First-principles data

When MoEuO4Cl (C2/m) is calculated with GGA-PBEsol, the largest on-site spin moment is 6.095 μB.

When the (001) intermetallic Hf6Fe5Co surface (Immm) (13.2 Å thin film) is calculated with r²SCAN (remark: doubtful), the largest on-site spin moment is 2.361 μB.